Simulation summary

## bare silicon (001) surface with a 2×1 reconstruction, band of the rock of AsH2 bonded to Ge (one mode per cell) at the reacting site after the step AsH3(g) → AsH2* + H* (at neighbouring atoms of two dimers in one row (bare Ge and bare Ge)), cell area 2.4 nm²
rev-vdW-DF2 results
remark: the product may have lower forms
harmonic wavenumber: 590 cm^-1

## monoclinic HfO2 in P21/c, Cd on Hf's site, net spin 1 μB at charge +1 and 0 μB at charge 0
HSE06 results
remark: the same atoms are lower as another defect; the host also self-traps holes; such energies were too low in their lab check
vertical absorption energy for exciting a valence band electron to the defect at charge +1: 1.91 eV

## single Ti dopant replacing a host atom 2.2 Å under the W(110) surface
rev-vdW-DF2 results
Δz of Ti from the topmost clean-surface atoms (positive outward): -2.18 angstrom
distance of Ti from the ideal lattice position: 0.02 angstrom
minimum Ti–W interatomic distance: 2.70 angstrom
net Bader charge of Ti: 1.09 e
maximum host-atom displacement Δr_max: 0.03 angstrom

## intermetallic NiAl in Pm-3m, no. 221, constant hydrostatic P = 4 GPa, tension ∥ [111], other σij relaxed, σ and ε referenced to the state under P alone
r2SCAN results
remark: past the first instability in r2SCAN
strain enthalpy at 30% tensile strain: 446.9 meV atom⁻¹
strain enthalpy at 32.5% tensile strain: 490.5 meV atom⁻¹

## gas-phase reaction Ta(NEtMe)5 → Ta(NHMe)(NEtMe)4 + C2H4
PBE0-D3(BJ) results
remark: not checked against measurements
one-step activation enthalpy at 298 K: 258.9 kJ mol⁻¹
ΔS‡ (298 K, 1 bar), one step: -5 J/(mol K)

## Rh on Mo's site in free-standing monolayer 2H-MoSe2
r²SCAN+rVV10 with spin–orbit coupling results
remark: such values missed their lab check
(-/0) level relative to the valence band maximum: 1.27 eV
(-/0) level's depth below the conduction band minimum: 0.19 eV
absolute (0/-1) transition level (vacuum level = 0): -4.21 eV
(2-/-) level relative to the valence band maximum: 1.99 eV
(2-/-) level's depth below the conduction band minimum: -0.52 eV
absolute (-1/-2) transition level (vacuum level = 0): -3.50 eV

## amorphous form of InGaZnO4, Ga atom (bonded to 4 O; 1.62 Å from the defect) at an O vacancy (charge +2; the missing O was bonded to 2 Ga and 1 Zn; nearest metals Ga at 1.6 Å, Zn at 1.9 Å, Zn at 2.5 Å, Ga at 2.8 Å and Zn at 3.1 Å)
r2SCAN results
remark: such values missed their lab check; a learned potential made the glass; includes a lasting rearrangement of the glass
⁷¹Ga quadrupole coupling C_Q (eQV_zz/h): -15.2 MHz
asymmetry parameter η of the electric field gradient tensor: 0.60

## amorphous Si3N4 with 4.3 NH2 and 4.3 NH per nm², etch step (*N)3Si(NH2) + HF(g) → (*N)2SiF(NH2) + *NH (HF breaking the Si-N back bond, with a neighbouring group of the surface as the proton's relay), at the Si that starts bonded to N at 1.73, N at 1.73, N at 1.79 and N at 1.79 Å, whose 1.79 Å bond breaks, 1.16 nm² cell
transition-state theory on r²SCAN+rVV10 results
remark: this method missed its lab check on barriers; a higher saddle may lie on the way; its edge-sharing tetrahedra may be unusually reactive; one patch of a glass that a learned potential made; one site of one small amorphous model; the surface is metastable, as it has a lower form
base-10 logarithm of the reaction rate in s⁻¹ per unoccupied site, starting from the gaseous reactant at 1 Torr and 250 °C: -2.9
base-10 logarithm of the reaction rate in s⁻¹ per unoccupied site, starting from the gaseous reactant at 1 Torr and 600 °C: -1.2
log10 of the elementary-step rate constant in s⁻¹ from the adsorbed state at T = 25 °C: -12.8
log10 of the elementary-step rate constant in s⁻¹ from the adsorbed state at T = 250 °C: -2.3
log10 of the elementary-step rate constant in s⁻¹ from the adsorbed state at T = 600 °C: 3.2

## cyclo[C(CH(CH2)2)CCHC(CH3)(O)CCH]* → cyclo[C(CH(CH)(CH2))CCHC(CH3)(O)CCH]* + H* on Ru(10-15)
rev-vdW-DF2 results
remark: not checked against measurements
ΔE_rxn (species adsorbed separately): -0.39 eV

## amorphous SiO2 with 4.1 OH/nm², reaction [CH3O3S]* + HfCl4 → Cl* + [CH3O3S]HfCl3 at a full inhibitor layer of methanesulfonic acid (bound by MeSO3H + OH* → CH3SO3* + H2O; 3.4 per nm²), in-plane cell area 1.45 nm², pressure of the gas 10 Pa
transition-state theory on rev-vdW-DF2//r²SCAN+rVV10 results
remark: not checked against measurements; one patch of a glass that a learned potential made; the slab has a lower form; with estimated vibrations
base-10 logarithm of the per-site net rate in s⁻¹ at 150 °C, assuming no competing reactions: -5.8
base-10 logarithm of the per-site net rate in s⁻¹ at 250 °C, assuming no competing reactions: -5.0
base-10 logarithm of the per-site net rate in s⁻¹ at 350 °C, assuming no competing reactions: -4.5

## Lu-substituted wurtzite AlN (8.33% cation-site substitution), film orientation (0001), +2% biaxial strain, Al44Lu4N48 simulation cell, one quasi-random structure
r2SCAN results
remark: not checked against measurements
static k value perpendicular to the c-axis at fixed strain: 8.58
static dielectric constant along c at fixed strain: 10.52

## fcc Rh symmetric tilt Σ5 (210)/[001] GB with Si solute, Γ = 1/0.81 atoms/nm²
RPBE results
remark: only its sign in r2SCAN was checked against measurements
free-surface minus interface segregation energy per solute atom (Rice-Wang, negative = embrittling), with the most stable site on either fracture surface: -0.14 eV

## clean Si(001)-(2×1) surface with one Sn substituted just below the reaction site, reaction SiH2Cl2(g) → SiHCl2* + H* (dissociative adsorption) at the two atoms of one dimer (bare Si and bare Si), 2.36 nm² surface cell
transition-state theory on RPBE//r²SCAN+rVV10 results
remark: r2SCAN+rVV10 missed its lab check on barriers
log₁₀ of the rate of crossing the barrier from the gas, per free site, in s⁻¹, at p = 1 Torr and T = 400 °C: -2.1
log₁₀ of the rate of crossing the barrier from the gas, per free site, in s⁻¹, at p = 1 Torr and T = 600 °C: -1.3
log₁₀ of the rate of crossing the barrier from the gas, per free site, in s⁻¹, at p = 1 Torr and T = 800 °C: -0.7
log₁₀ of the rate of crossing the barrier from the gas, per free site, in s⁻¹, at p = 1 Torr and T = 1000 °C: -0.3

## gas-phase negative ion formation via e⁻ + MoClBr2 → MoClBr⁻ + Br
B2GP-PLYP-D3(BJ)//ωB97X-D3(BJ) results
remark: not checked against measurements
thermochemical onset at 0 K: 0.96 eV

## amorphous Al2O3 with 7.2 OH per nm², reaction C6H5S* + H2 → PhSH + H* at a full inhibitor layer of benzenethiol (bound by PhSH + OH* → C6H5S* + H2O; 2.7 per nm²), 1.11 nm² cell, gas at 10 Pa
transition-state theory on r²SCAN+rVV10 results
remark: this method missed its lab check on layers' densities and losses; a higher saddle may lie on the way; one patch of a glass that a learned potential made; the reference surface relaxed to a lower form; the slab has a lower form
log10 of the rate constant of the reverse reaction in s⁻¹ at 250 °C: 8.9
log10 of the fraction of impinging molecules that react at 250 °C: -15.2

## P21/c Hf0.5Zr0.5O2 co-doped with 6.25% La and 3.12% Ti on the cation sublattice, charge-compensated by vacancies on 1.56% of O sites, stress-free, Zr15Hf14La2TiO63 SQS supercell, one configuration
HSE06 on r²SCAN+rVV10 geometries results
remark: not checked against measurements
HOMO energy relative to the polar Pca2_1 phase, anion-aligned: 0.00 eV
CBO with respect to the polar Pca21 phase, aligned at the anions: -0.29 eV